Computed values

hybrid DFT (HSE06) predicts that a neutral hydrogen interstitial defect (H<sub>i</sub>) in orthorhombic In<sub>5</sub>Al<sub>2</sub>N<sub>2</sub>P<sub>5</sub> [Imm2] (28-atom supercell, elemental reference states) (remark: doubtful: it includes the strain energy of another functional's geometry) has a defect formation energy of 1.76 eV.
DFT (PBEsol) gives Al substituting for Ta in α-Ta2C [P-3m1] (1 in 18) a density of states within about 0.4 eV of the Fermi level of 0.331 states/eV per atom.
r2SCAN+SOC predicts that cubic Au<sub>4</sub>Al [P2<sub>1</sub>3] (remark: doubtful: it includes the strain energy of another functional's geometry) has an energy of formation of -0.22 eV per atom.
optPBE-vdW gives monoclinic MgVO<sub>2</sub> [C2/m] a largest spin moment on one atom of 2.295 μB.
DFT (PBEsol) gives substitutional tin on the niobium site (SnNb) in rhombohedral Zr<sub>2</sub>Ti<sub>2</sub>NbN<sub>5</sub> [R-3m] (1-in-4 replacement) a density of states within about 0.4 eV of the Fermi level of 0.395 states/eV per atom.
DFT (LDA) predicts that a trigonal Ir<sub>2</sub>Cu<sub>3</sub>Al<sub>3</sub>(11-20) slab [P3m1] (10.4 Å thin film) has a density of states within about 0.2 eV of the Fermi level of 0.421 states/eV per atom.
r2SCAN-L predicts that tetragonal V<sub>4</sub>MoAl [P4/mmm] (remark: doubtful: the average over energy may be far from the value at the Fermi level itself, and can even change the other way) has a density of states within about 0.4 eV of the Fermi level of 0.989 states/eV per atom.
AM05 predicts that substitutional selenium on the vanadium site (Se<sub>V</sub>) in zircon-type scandium vanadate (1-in-6 replacement) (remark: doubtful: it includes the strain energy of another functional's geometry) has a substitution energy of 9.06 eV.